Computed values

crystal & symmetry & theory & remark & highest-frequency Γ mode without LO–TO splitting [cm-1] \\
\hline
Ba₃Er₂O₅Cl₂ & I4/mmm & r2SCAN & has imaginary modes; without LO-TO splitting & 702 \\
K₂CuSb & Cmcm & r²SCAN+rVV10 & has imaginary modes; without LO-TO splitting & 248 \\
MnPd3O6 & Cmmm & PBEsol+U & without LO-TO splitting & 701 \\
CoSn3 & Cmce & r2SCAN & has imaginary modes; without LO-TO splitting & 206 \\
Cu₂Sc₂Ge₄O₁₃ & P2₁/m & r2SCAN & without LO-TO splitting & 1000 \\
Ca2Si5N8 & Cc & r2SCAN & without LO-TO splitting & 1107 \\
orthorhombic silver sulfate & Fddd & r2SCAN & without LO-TO splitting & 1082 \\
Y₃NbO₇ & C222₁ & r2SCAN & without LO-TO splitting & 861 \\